Simulation summary

Within HSE06, Sr6In2O (#225) is found to have a DOS near E_F (about ±0.2 eV) of 1.008 states/eV per atom.
MoS2 (#186) (on the lattice of VS2) was studied in rev-vdW-DF2, where its DOS near E_F (about ±0.2 eV) equals 0.379 states/eV per atom.
Within optPBE-vdW, Ca6Mg2CN (#123) (at 0.5 GPa) is found to have a DOS near E_F (about ±0.2 eV) of 0.920 states/eV per atom.
ZrTe2 (#186) (+2.4% uniaxial strain along [11-20]) was studied in HSE06+D3(BJ), where its DOS near E_F (about ±0.2 eV) equals 0.139 states/eV per atom.
Within PBEsol, MnFe4Pd2Ni (#123) (+2.4% uniaxial strain along [100], other dimensions held) is found to have a DOS near E_F (about ±0.2 eV) of 0.809 states/eV per atom, a spin polarization ratio near the Fermi energy of -18.63 %, a max. atomic spin moment m_s of 2.985 μB, a strain energy per atom of 6.745 meV per atom and a uniaxial stress σ (positive in tension) of 7.179 GPa.
TaCoNiAl5 (#25) was studied in PBEsol, where its DOS near E_F (about ±0.2 eV) equals 0.470 states/eV per atom, its Hill shear modulus equals 82.90 GPa, its Young's modulus (Voigt–Reuss–Hill average) equals 209.6 GPa, its ν (Hill average) equals 0.264, its isotropic aggregate V_P equals 6.290 km s⁻¹ and its transverse sound velocity v_t of the polycrystalline aggregate equals 3.560 km s⁻¹.
Within TPSS, TiRuRhAl (#216) (-1.2% biaxial strain in the (110) plane) is found to have a DOS near E_F (about ±0.2 eV) of 0.058 states/eV per atom.
Within r2SCAN, BaMn2Pb2 (#139) (on the lattice of BaMn2Sn2) is found to have a DOS near E_F (about ±0.2 eV) of 0.224 states/eV per atom and a max. atomic spin moment m_s of 4.082 μB.
Zr3PO (#148) was studied in PBEsol, where its DOS near E_F (about ±0.2 eV) equals 0.428 states/eV per atom.
Within LDA+SOC, BaRhWO6 (#149) is found to have a DOS near E_F (about ±0.2 eV) of 0.615 states/eV per atom, a max. atomic spin moment m_s of 0.509 μB and a max. abs. orbital moment on a single atom of 0.051 μB.
PdCuSn4 (#123) (-0.75% uniaxial strain along [001]) was studied in r2SCAN+SOC, where its DOS near E_F (about ±0.2 eV) equals 0.319 states/eV per atom, its strain energy per atom equals 0.308 meV per atom and its uniaxial stress σ (positive in tension) equals -0.489 GPa.
Ag5Mn2Sb (#107) was studied in HSE06, where its DOS near E_F (about ±0.2 eV) equals 0.322 states/eV per atom and its max. atomic spin moment m_s equals 4.607 μB.
TaMoCo4Al2 (#123) was studied in WC, where its DOS near E_F (about ±0.2 eV) equals 0.755 states/eV per atom, its spin polarization ratio near the Fermi energy equals -16.00 % and its max. atomic spin moment m_s equals 0.983 μB.
Within rSCAN, Ni3In2Bi (#191) (+2.25% biaxial strain in the (0001) plane) is found to have a DOS near E_F (about ±0.2 eV) of 0.696 states/eV per atom.
HfTa2Se4 (#12) was studied in BEEF-vdW, where its DOS near E_F (about ±0.2 eV) equals 0.561 states/eV per atom.
Within WC, VFeCoGa (#216) (-0.8% uniaxial strain along [001]) is found to have a DOS near E_F (about ±0.2 eV) of 0.803 states/eV per atom, an average Fermi velocity of 1.481 10⁵ m/s, a spin polarization ratio near the Fermi energy of 82.70 % and a max. atomic spin moment m_s of 0.553 μB.